{"formula": "pyrite-type PtO2", "xc": "DFT (PBEsol)", "remark": "doubtful: two programs disagree under PBEsol", "extinction coefficient k at 589 nm": 0.829, "extinction coefficient k at 193 nm": 2.097}